ωB97M-V//ωB97X-D3(BJ) predicts that gaseous In(NEtMe) (name: (ethylmethylamido)indium) (remark: not checked against measurements) has an adiabatic EA of 0.09 eV. PBE0-D3(BJ)//ωB97X-D3(BJ) predicts that gaseous ZnMe(OtBu) (name: (tert-butoxo)(methyl)zinc) (remark: not checked against measurements; the ion is at best metastable) has an adiabatic EA of -0.15 eV and a VDE (anion) of 0.86 eV. CCSD(T)//ωB97X-D3(BJ) predicts that gaseous NHSiMe3 (name: trimethylsilylaminyl radical) has an adiabatic EA of 1.89 eV. r2SCAN-D4//ωB97X-D3(BJ) gives gaseous Ru(NMe2)2 (name: bis(dimethylamido)ruthenium) (remark: not checked against measurements; a ground state's spin is unsure) an adiabatic EA of 0.80 eV and a VDE (anion) of 1.04 eV. r2SCAN-D4//ωB97X-D3(BJ) predicts that gaseous Si(CF3)F2 (name: difluoro(trifluoromethyl)silicon) (remark: this method's mean absolute error is over its lab check's limit) has an adiabatic EA of 2.46 eV. B2GP-PLYP-D3(BJ)//ωB97X-D3(BJ) gives gaseous AlMe2(CH2SiMe3) (name: dimethyl(trimethylsilylmethyl)aluminium) (remark: not checked against measurements; the ion is at best metastable) an adiabatic EA of 0.02 eV and a VDE (anion) of 0.73 eV. ωB97M-V//ωB97X-D3(BJ) predicts that gaseous InMe(NH3) (name: ammine(methyl)indium) (remark: not checked against measurements; the ion is at best metastable; a dipole-bound anion wouldn't show in this basis) has an adiabatic EA with the anion optimized to a complex of weakly interacting fragments of -0.09 eV. r2SCAN-D4//ωB97X-D3(BJ) predicts that gaseous C2F3 (name: trifluorovinyl radical) (remark: this method's mean absolute error is over its lab check's limit) has an adiabatic EA of 2.10 eV. PBE0-D3(BJ)//ωB97X-D3(BJ) gives gaseous CHF2I (name: difluoroiodomethane) (remark: not checked against measurements) an adiabatic EA with the anion optimized to a complex of weakly interacting fragments of 1.21 eV and a vertical detachment energy (VDE) of the anion as a loosely bound fragment complex of 3.34 eV. ωB97M-V//ωB97X-D3(BJ) gives gaseous CH3C(O)CF2 (remark: not checked against measurements) an adiabatic EA of 1.54 eV. ωB97M-V//ωB97X-D3(BJ) predicts that gaseous TeOCl2 (name: dichlorooxotellurium) has an adiabatic EA of 2.76 eV. r2SCAN-D4//ωB97X-D3(BJ) gives gaseous SiMeF (name: fluoro(methyl)silicon) (remark: this method's mean absolute error is over its lab check's limit) an adiabatic EA of 0.58 eV. PBE0-D3(BJ)//ωB97X-D3(BJ) gives gaseous ZnEt2(OH2) (name: aquadiethylzinc) (remark: not checked against measurements; the ion is at best metastable; a dipole-bound anion wouldn't show in this basis) an adiabatic EA with the anion optimized to a complex of weakly interacting fragments of -0.23 eV. ωB97M-V//ωB97X-D3(BJ) gives gaseous SiMe3I (name: iodotrimethylsilane) (remark: not checked against measurements; the ion is at best metastable; a dipole-bound anion wouldn't show in this basis) an adiabatic EA with the anion optimized to a complex of weakly interacting fragments of -0.23 eV. r2SCAN-D4//ωB97X-D3(BJ) predicts that gaseous TiClI (name: chloroiodotitanium) (remark: not checked against measurements; a ground state's spin is unsure) has an adiabatic EA of 1.58 eV. ωB97M-V//ωB97X-D3(BJ) predicts that gaseous S(OMe) (name: methoxosulfur) (remark: not checked against measurements) has an adiabatic EA of 1.66 eV.